Crystal; Space group; System; Functional; Remark; Result
RbZnP; #187; (112̄0) surface plane, film thickness 8.1 Å; PBEsol; -; EA 2.15 eV
FeCo₄Ni₃B₄; #38; -; PBEsol; doubtful; "lattice parameter a 7.049 Å; lattice parameter b 4.153 Å; c lattice constant 6.935 Å"
orthorhombic La2CoO4; Cmce; N substituting for O (6-fold site), 1 in 16; HSE06; -; substitution energy 4.30 eV
Ni3Bi2Se2; I213; neutral Ni vacancy, 28-atom cell; r²SCAN; -; density of electronic states g(E) within roughly 0.4 eV on either side of the Fermi level 0.344 states/eV per atom
ordered WS₁.₅Te₀.₅; #12; 2D slab, 1-layer slab; r2SCAN+SOC; -; conduction-band effective mass 0.48 m_0
Hf2Ti3N4; P-3m1; C substituting for N (site 2 of 2), 1 in 16; r²SCAN; -; "lattice parameter a 3.101 Å; c lattice constant 12.44 Å; mean distance between the dopant and its 6 nearest neighbours 2.178 Å; ΔV/V (per-atom volumes) 0.378 %"
Ag₂TcI₆; #148; Bi_Tc defect, sublattice concentration 1/4; rVV10; -; density of electronic states g(E) within roughly 0.4 eV on either side of the Fermi level 0.833 states/eV per atom
Fe3Ni2; Pmna; (001) surface, 11.3 Å film; HSE06; -; "density of electronic states g(E) within roughly 0.2 eV on either side of the Fermi level 0.404 states/eV per atom; degree of spin polarisation around E_F -50.05 %; largest local magnetic moment (spin contribution) 3.171 Bohr magnetons"
MgScCu₂; #194; (101̄0) surface plane, film thickness 3.8 Å; r²SCAN; -; work function φ 3.38 eV
alpha-MoB₂; -; Cl_B defect, sublattice concentration 1/16; WC; -; density of electronic states g(E) within roughly 0.4 eV on either side of the Fermi level 0.406 states/eV per atom
Ca₂NF; #227; (0 0 1) surface plane, film thickness 9.9 Å; r2SCAN+D3(BJ); -; ionization potential 2.94 eV
Hf9Se2S16; C2/m; middle pair; PET-OMat-S (machine-learned potential); doubtful: it includes the strain energy of another functional's geometry; pair association energy (negative favors association) -0.006 eV
VSiO₃; -; film with its surfaces parallel to the (001) planes, around 10 Å in thickness, indices relative to the ordered structure's axes, outermost O exchanged for Se; r²SCAN; -; ionization potential 4.98 eV
Fe₂PdCo₆; #12; -; PBEsol; -; "mass density 9.463 g/cm³; mean nearest-neighbour distance 2.445 Å; lattice parameter a 7.940 Å; lattice parameter b 3.539 Å; c lattice constant 7.536 Å; conventional-cell β 108.7 °"
ordered Cs₂PbCl₂I₁.₅Br₀.₅; #38; -; PBEsol; -; conduction-band effective mass 0.31 m_0
Mg₂Pt₂ZnIn; #115; -; HISS; doubtful; "density of electronic states g(E) within roughly 0.4 eV on either side of the Fermi level 0.352 states/eV per atom; formation energy referenced to the F4̄3m phases of MgPtIn and MgPtZn 21.64 meV/atom"
NbMo₃C₂N₂; #187; V_C⁰ defect, simulation box of 32 atoms; PBEsol; -; density of electronic states g(E) within roughly 0.4 eV on either side of the Fermi level 0.346 states/eV per atom
Sc5HfZn6; Cmmm; (010) surface, 20.9 Å film; mBEEF; -; calculated E_gap 0.00 eV
PuSb2; Cmce; (110) surface, 6.5 Å film; PBEsol; -; work function φ 3.97 eV
VFe₄Pt₅; #123; -; SevenNet-l3i5 (machine-learned potential); -; E_form -0.33 eV atom⁻¹
Hf₂Au₃; #129; (1 0 0) surface plane, film thickness 5.3 Å; r2SCAN+SOC; -; density of electronic states g(E) within roughly 0.2 eV on either side of the Fermi level 0.696 states/eV per atom
ordered Ba₀.₅Sr₀.₅IrO₃; #156; -; PBEsol; -; mean atomic volume 14.3 Å³ per atom
ordered GaSe₀.₇₅S₀.₂₅; #31; V_Ga⁰ defect (site 1 of 4), 32-atom simulation cell, with respect to the elemental phases; r2SCAN+rVV10; -; formation energy 2.73 eV
ordered Cd₀.₅Zn₀.₅Te; #156; Hg_Zn defect, sublattice concentration 1/9; HISS; -; "calculated widest gap in the density of states around E_F 1.873 eV; calculated highest occupied to lowest unoccupied eigenvalue gap 1.873 eV"
MgBe2S3; Cc; (010) surface, 10.9 Å film; PBEsol+D3(BJ); doubtful: it includes the strain energy of another functional's geometry; surface energy per unit area 0.92 J/m2
IrPt₃; #129; (1 0 0) surface plane, film thickness 6.9 Å; HSEsol; -; work function φ 5.10 eV
Ti₂NbVPt₁₂; #139; -; PBEsol+DMFT; -; "long-time d-shell moment in the paramagnet (maximum over sites) 2.284 Bohr magnetons; maximum instantaneous local moment of a d shell 2.677 Bohr magnetons"
Ca₃Ag₃As₂Sb; #157; V_Ca⁰ defect, simulation box of 27 atoms; PBEsol; -; calculated highest occupied to lowest unoccupied eigenvalue gap 0.000 eV
ordered Cd₀.₂₅Mg₀.₁₂₅Zn₀.₆₂₅Te; #8; -; PBEsol; -; mean atomic volume 30.1 Å³ per atom
CsLiTiF₆; #149; (112̄0) surface plane, film thickness 10.6 Å; PBEsol; -; surface energy per unit area 0.48 J/m2
Nb₅Si₃; #69; As_Si defect (9-fold site), sublattice concentration 1/12; LDA; -; density of electronic states g(E) within roughly 0.4 eV on either side of the Fermi level 0.469 states/eV per atom
InAl₂P₂As; #8; (0 1 0) surface plane, film thickness 4.0 Å; HSE06; -; calculated E_gap 2.78 eV